Calculated properties

crystal	space group	system	functional	result
Ca2Au3Zn4Sn	P-4m2	-	r²SCAN+rVV10	electronic density of states near the Fermi level (within about 0.4 eV) 0.379 states/eV per atom
Ir7Zn	Fm-3m	-	r2SCAN	unit-cell edge length a 7.672 Å
Pt4Sn	#15	-	vdW-DF3-opt1	electronic density of states near the Fermi level (within about 0.4 eV) 0.591 states/eV per atom
PdNi2(1 0 0)	#71	slab thickness = 3.9 Å	PBEsol	surface energy per unit area 2.28 J m-2